DFT results

Q: What does PET-MAD-S 1.6 (machine-learned potential) give for Cu8Ge (I4/mmm, #139)?
A: The bulk modulus is 127 GPa.